DFT results

crystal	symmetry	functional	remark	energy relative to the composition-weighted average of ZrPdGe and HfPdGe in their P63mc forms [meV per atom]
monoclinic HfZrPd₂Ge₂	#8	N12	doubtful: it includes the strain energy of another functional's geometry	-0.943
monoclinic Hf₃ZrPd₄Ge₄	#8	HSE06	doubtful: it includes the strain energy of another functional's geometry	-0.783